DFT results

Calculations on the (100) surface of Ir1 Ni1 Si2 Ti2 [Pmn21] (slab thickness = 3.7 Å) with DFT (LDA) yield an electronic density of states near the Fermi level (within about 0.2 eV) of 1.048 states/eV per atom.